DFT results

formula	system	method	remark	result
polar orthorhombic (Pca21) HfO₂ with Gd on 3.12% of the cation sites and F on 1.56% of the anion sites	stress-free, one quasi-random Hf31GdO63F cell, single domain, axis 1 the long one and 3 along the polarization as counted from fluorite	DFT (PBEsol)	not checked against measurements	piezoelectric tensor component e33 -1.33 C/m2; piezoelectric tensor component e31 -1.53 C/m2; piezoelectric tensor component e32 -1.40 C/m2; piezoelectric tensor component e15 -0.23 C/m2; piezoelectric tensor component e24 0.67 C/m2
gaseous TaOCl	name: chlorooxotantalum	B2GP-PLYP-D3(BJ)//ωB97X-D3(BJ)	not checked against measurements	negative-ion vertical detachment energy 1.91 eV
clean Ir(111)	surface Ir atom (bonded to H and 9 Ir, and to S of the adsorbate; 0.1 Å above the adsorbate-free surface's top heavy atom; one of 2 alike) beside reacted H2S (split into S (on Ir) and 2 × H (on Ir)), coverage 0.98 per nm²	r²SCAN+rVV10	other products may be lower	Ir–H bond length 1.84 angstrom; d_min(Ir–Ir) 2.72 angstrom; max. Ir-Ir bond distance 2.77 angstrom; d(Ir–S_ads) 2.29 angstrom
elementary step cyclo[CH(SiI₃)CHCHCHCH]_ads → cyclo[CH(SiI₂)CHCHCHCH]_ads + I_ads at the Si-terminated TaSi₂(101̄2) surface	-	rev-vdW-DF2	not checked against measurements; the surface itself rearranges	Δ_rE for separately adsorbed species -1.63 eV
a-InGaO (In:Ga = 1:5)	O atom (bonded to 3 Ga; 3.43 Å from the defect) at interstitial H (charge -1; as H on metal; nearest metals Ga at 1.6 Å, Ga at 2.6 Å, Ga at 3.1 Å, Ga at 3.2 Å and Ga at 3.3 Å)	r2SCAN meta-GGA	such values missed their lab check; a learned potential made the glass; usually not the lowest form at this charge	¹⁷O quadrupolar coupling constant C_Q -5.46 MHz; asymmetry parameter of the nuclear quadrupole interaction 0.72
amorphous In-Zn oxide (In:Zn = 5:1)	In atom (neighbours O at 2.01, 2.11, 2.12, 2.14 and 2.21 Å; nearest metal In at 3.15 Å; 5.15 Å from the defect) at an O vacancy (charge +1; the missing O was bonded to 1 In and 2 Zn; nearest metals Zn at 1.8 Å, In at 2.0 Å, Zn at 2.3 Å, In at 3.1 Å and In at 3.6 Å)	HSE06 on r²SCAN geometries	not checked against measurements; a learned potential made the glass; it may ionize in a larger cell; this method's Ga and In couplings were 30 to 70% too small in two measured radicals; the isotropic part lacks core polarization; this form is never the stable one in HSE06	isotropic hyperfine constant A_iso of ¹¹⁵In 60.9 MHz; ¹¹⁵In hyperfine coupling tensor principal component (smallest in magnitude) 58.1 MHz; intermediate-magnitude principal value of the ¹¹⁵In hyperfine tensor 58.5 MHz; strongest principal hyperfine coupling to the indium-115 nucleus 66.1 MHz
clean Rh(111)	surface Rh atom (bonded to 9 Rh, and to As of the adsorbate; 0.1 Å above the adsorbate-free surface's top heavy atom) beside intact adsorbed AsH3, coverage 1.01 per nm²	PBEsol ΔSCF on r²SCAN+rVV10 geometries	its lab check passed, but had no case like this; at best metastable, as a reacted form is lower	Rh 3d5/2 XPS peak position on a Fermi-referenced binding-energy scale calibrated with one measured line 307.13 eV; ΔBE(Rh 3d5/2) vs. the substrate peak -0.08 eV
FE BaTiO₃ (tetragonal, P4mm, (001) orientation) between the Rh-terminated faces of two RhAl(001) electrodes shorted together	16 cation planes thick, ending in TiO2 below and BaO above, CsCl-type RhAl strained to fit the film, abrupt single-domain model, polarized toward the top interface, reached by spontaneous reversal from the opposite polarity, at the interface that the polarization points away from	r²SCAN+rVV10	not checked against measurements; the electrode is strained by up to 5.7%	interface distance d from the film's terminal cations to the electrode's first atomic layer 2.19 angstrom; buckling of the first electrode layer 0.01 angstrom; QTAIM charge per unit area on the closer half of the electrode 1.69 e/nm²; ⟨q_Bader⟩ of the film's outermost O atoms -1.19 e; maximum height of the film's O atoms above its outermost cation plane 0.11 angstrom